Computed values

| Formula | Space group | System | Method | Remark | Formation energy [eV] |
|---|---|---|---|---|---|
| ordered Ba<sub>0.0625</sub>Sr<sub>0.9375</sub> | P4/mmm | neutral interstitial Ba, 32-atom cell, Sr-rich growth conditions | SOGGA11 | doubtful: it includes the strain energy of another functional's geometry | 1.51 |
| Au<sub>5</sub>Sn<sub>2</sub>Sb<sub>2</sub> | C2/m | neutral Sn vacancy, 27-atom host supercell, chemical potentials taken from the elemental phases | r2SCAN+SOC | doubtful: it includes the strain energy of another functional's geometry | 0.64 |
| PtGaGe | F-43m | neutral Ga vacancy, 24-atom host supercell, chemical potentials taken from the elemental phases | HSE06 hybrid DFT | doubtful: it includes the strain energy of another functional's geometry | 1.88 |
| Ba2GaTe4 | P21/m | neutral Te vacancy (site 3 of 3), 28-atom cell, from the pure elements | r2SCAN+D3(BJ)-ATM | doubtful: it includes the strain energy of another functional's geometry | 0.98 |
| HfSnS<sub>2</sub> | R-3m | neutral Sn vacancy, 36-atom host supercell, chemical potentials taken from the elemental phases | AM05 | doubtful: it includes the strain energy of another functional's geometry | 0.14 |
| yttrium oxytelluride | I4/mmm | neutral Te vacancy, 25-atom host supercell, chemical potentials taken from the elemental phases | r2SCAN meta-GGA | - | 3.91 |
| Sr4CaTe5 | I4/mmm | neutral Sr vacancy (site 2 of 2), 30-atom cell, from the pure elements | HSE06 hybrid DFT | doubtful: it includes the strain energy of another functional's geometry | 6.44 |
| Ti<sub>10</sub>Ga<sub>3</sub>As<sub>3</sub> | P-62m | neutral interstitial Ti, 48-atom host supercell, chemical potentials taken from the elemental phases | HSE06 hybrid DFT | doubtful: it includes the strain energy of another functional's geometry | 3.01 |
| YZnIn<sub>2</sub> | P4/mmm | neutral Zn on the In site, 32-atom host supercell, chemical potentials taken from the elemental phases | r2SCAN meta-GGA | - | 0.42 |
| Fe9Co2Pt | P4/mmm | neutral Pt-on-Fe antisite (next to 4 Co and 10 Fe), 24-atom cell, from the pure elements | PET-OMat-S (machine-learned potential) | - | -0.18 |
| GaAl3As2P2 | Pm | neutral P-on-Al antisite (site 3 of 3), 32-atom cell, from the pure elements | DFT (PBEsol) | - | 2.86 |
| MgSc<sub>2</sub>Ge<sub>2</sub> | P4/mbm | neutral Mg vacancy, 30-atom host supercell, chemical potentials taken from the elemental phases | DFT (PBEsol) | - | 1.88 |
| La2Zn2In | P4/mbm | neutral La interstitial, 30-atom cell, from the pure elements | r2SCAN+D3(BJ)+SOC | doubtful: it includes the strain energy of another functional's geometry | 1.69 |
| CaPd<sub>4</sub>Al<sub>6</sub> | P-6m2 | neutral interstitial Pd, 33-atom host supercell, chemical potentials taken from the elemental phases | BEEF-vdW | doubtful: it includes the strain energy of another functional's geometry | 0.77 |
| BaPtS<sub>6</sub> | P-1 | neutral Pt on the S site (next to 1 Pt and 1 S), 24-atom host supercell, chemical potentials taken from the elemental phases | r2SCAN meta-GGA | - | 1.65 |
| Ta<sub>5</sub>VC<sub>3</sub> | P3m1 | neutral Ta vacancy (site 3 of 5), 36-atom host supercell, chemical potentials taken from the elemental phases | r2SCAN meta-GGA | - | 5.01 |
| PtPd<sub>2</sub>Cu<sub>9</sub> | P4/mmm | neutral Pt vacancy, 48-atom host supercell, chemical potentials taken from the elemental phases | DFT (PBEsol) | - | 1.98 |
| VWTa₂S₈ | Imm2, No. 44 | neutral S monovacancy (site 2 of 4), 24-atom simulation cell, with respect to the elemental phases | HSE06+D3(BJ) | doubtful: it includes the strain energy of another functional's geometry | 3.71 |
| TaPt<sub>3</sub>S<sub>4</sub>Se<sub>4</sub> | P3m1 | neutral Pt vacancy (site 1 of 3), 36-atom host supercell, chemical potentials taken from the elemental phases | HSE06+D3(BJ) | doubtful: it includes the strain energy of another functional's geometry | 5.16 |
| Na<sub>3</sub>AuIn<sub>2</sub> | Fd-3m | neutral In on the Au site, 24-atom host supercell, chemical potentials taken from the elemental phases | GAM | doubtful: it includes the strain energy of another functional's geometry | 1.02 |
| LaIr<sub>2</sub>Zn<sub>2</sub>B | P4/mmm | neutral Zn on the B site, 24-atom host supercell, chemical potentials taken from the elemental phases | PET-OMAD-S (machine-learned potential) | - | 1.84 |
| Ti<sub>5</sub>Cu<sub>2</sub>Al<sub>3</sub> | P-1 | neutral Ti on the Al site (next to 3 Al, 1 Cu and 8 Ti), 30-atom host supercell, chemical potentials taken from the elemental phases | DFT (PBEsol) | - | 1.06 |
| LaRhGe<sub>2</sub> | Cmcm | neutral La vacancy, 32-atom host supercell, chemical potentials taken from the elemental phases | r2SCAN+rVV10 | doubtful: it includes the strain energy of another functional's geometry | 5.16 |
| D03 Mg<sub>3</sub>Y | Fm-3m | neutral Y vacancy, 32-atom cell, Y-rich growth conditions | HSE06 hybrid DFT | doubtful: it includes the strain energy of another functional's geometry | 0.51 |